DFT results

compound & system & functional & remark & result \\
\hline
Al2SiO5 (amorphous) & reaction Al-O + NH3 → Al-NH2 + H-O of one molecule with one Al-O bond, at one 1.8 Å bond picked as typical, with the attacked Al bonded to 4 O, and the leaving O to 1 Si and 2 Al at angles of 92° and 138° to the bond, at the transition state & r2SCAN+rVV10 & a learned potential made the glass; other bonds change too & Bader charge of the attacked Al 2.48 e; Bader charge of the leaving O -1.48 e; Bader charge of the molecule's N -1.65 e; Bader charge of the transferred H 0.59 e \\
Al3O3N (amorphous) & reaction Al-N + H2 → Al-H + H-N of one molecule with one Al-N bond, at one 1.85 Å bond picked as typical, with the attacked Al bonded to 2 O and 2 N, and the leaving N to 4 Al at angles of 85°, 107° and 125° to the bond, before the molecule comes & r2SCAN+rVV10 & a learned potential made the glass & Bader charge of the attacked Al 2.44 e; Bader charge of the leaving N -2.38 e \\